DFT results

Within r2SCAN, a Mg interstitial in β-Si3N4 (in the q = +2 charge state) (remark: rough, as an atom is too loosely held to be harmonic) is found to have a Mg–N stretching force constant for the 6 nearest N neighbors of -0.7 eV/Å².